PBE run on (001)-oriented rock-salt niobium carbide surface (Fm-3m), 4.4 Å thick finished: density of states within about 0.2 eV of the Fermi level = 0.360 states/eV per atom
r2SCAN run on (100)-oriented monoclinic gallium oxide surface, 17.9 Å thick finished: ionization energy = 7.41 eV
PBEsol run on cubic FeNi3 (Fm-3m) (remark: doubtful: the cell and its end members may not have kept one structure) finished: energy of mixing from Fe and Ni in the Im-3m structure = -40.94 meV/atom
PBE run on C15 Co2Ta finished: density of states within about 0.4 eV of the Fermi level = 1.450 states/eV per atom, spin polarisation near the Fermi level = -12.54 %, largest spin moment on one atom = 0.342 μB